Calculated properties

## Ca3InO (Pm-3m, No. 221), at 6 gigapascals
DFT (r2SCAN) results
room-temperature resistivity: 37.1 μΩ-cm

## TiAg2 (P4/nmm, No. 129)
DFT-PBEsol results
room-temperature resistivity: 14.5 μΩ-cm

## MgNi2In (P6_3/mmc, No. 194)
DFT-PBEsol results
room-temperature resistivity: 11.0 μΩ-cm

## Sc2Ti3N4 (P-3m1), on the lattice of Sc2Hf3N4
DFT (r2SCAN) results
room-temperature resistivity: 73.6 μΩ-cm

## ZrNiP (P6_3/mmc, No. 194)
DFT-PBEsol results
room-temperature resistivity: 37.4 μΩ-cm

## Mo4W3Al (Pmmm)
DFT (r2SCAN) results
room-temperature resistivity: 29.0 μΩ-cm

## Ti6PdIn (Pm-3, No. 200)
DFT (r2SCAN) results
room-temperature resistivity: 69.3 μΩ-cm

## Lu2CS (P6_3/mmc, No. 194), with the lattice vectors of Sc2CS
DFT-PBEsol results
room-temperature resistivity: 26.4 μΩ-cm